Q: What does PET-OMAD-S (machine-learned potential) give for Pt2NbSe2STe3 [Cm] (remark: doubtful: it includes the strain energy of another functional's geometry)?
A: The E_mix (ref. NbPt2Se3Te3 and NbPt2S3Te3, both Cm) is -17.55 meV atom⁻¹.

Q: What does vdW-DF2 give for Pt2NbSeS2Te3 [Cm] (remark: doubtful: it includes the strain energy of another functional's geometry)?
A: The E_mix (ref. NbPt2Se3Te3 and NbPt2S3Te3, both Cm) is -12.70 meV atom⁻¹.